{"compound": "CrV₁₅Si₈O₅₆", "space_group": "No. 1", "method": "r2SCAN meta-GGA", "density [g/cc]": 2.98, "decomposition energy ΔEd (compound minus competing phases) [meV per atom]": 70, "cohesive energy (E_coh) [eV per atom]": 5.92}
{"compound": "Pd₃Zn intermetallic", "space_group": "No. 221", "system": "(211) face", "method": "r2SCAN meta-GGA", "workfunction [eV]": 4.80}
{"compound": "Cs₂HoF₅ (cesium holmium fluoride)", "space_group": "No. 62", "method": "r2SCAN+rVV10", "density [g/cc]": 5.59, "decomposition energy ΔEd (compound minus competing phases) [meV per atom]": -17}
{"compound": "LiCu7P8N16", "space_group": "I-4", "system": "(103) surface", "method": "r2SCAN meta-GGA", "remark": "may be polar", "specific surface energy [J m⁻²]": 1.73}